At the DD-r2SCAN level, N_{O} in rhombohedral perovskite lanthanum aluminium oxide (total spin moment of 0 μB in the +3 charge state and 1 μB in the +2 charge state, with a metastable structure in the +3 charge state) (remark: a lower electronic state was found; one charge is never the lowest (negative U); from an extrapolated curve; such values missed their lab check) shows a reorganization energy in charge state +2, from the optimized geometry of charge state +3 of 5.40 eV.
According to HSE06 ΔSCF on r2SCAN geometries, an In atom (with a share of the trapped electrons; neighbours O at 2.17, 2.20, 2.22, 2.24 and 2.32 Å; nearest metal In at 2.78 Å; 3.2 Å from the defect) at interstitial H (charge -1; as a hydroxyl; nearest metals In at 2.4 Å, Ga at 2.5 Å, In at 2.8 Å, In at 2.8 Å and In at 3.2 Å) in a-InGaZnO (In:Ga:Zn = 2:1:1) (remark: not checked against measurements; a learned potential made the glass; it may ionize in a larger cell; metals trap two of the electrons, and in HSE06 such forms are almost never as stable as charge +1; includes a lasting rearrangement of the glass; without the cell's charged background, about 0.2 eV higher per unit of positive charge) has a ΔE_B(In 3d) with respect to the pristine-film In average of -0.83 eV.
At the optB88-vdW//rev-vdW-DF2 level, the splitting of surface-bound Al(CH3)2Cl into surface-bound Al(CH3)2 and Cl on the Al/Ir-terminated (110) face of IrAl already carrying 2.9 PF3 adsorbates per square nanometer (in-plane cell area 1.02 nm²) (remark: the same calculation in rev-vdW-DF2 missed its lab check on clean surfaces' barriers; no saddle was found on the path) shows an E_max of the proposed path vs. gas-phase reactant of -1.28 eV.
According to DFT (r2SCAN), Ti2AlC (P6_3/mmc) (MAX-phase structure) has a cell parameter a of 3.055 Å and a unit-cell edge length c of 13.712 Å.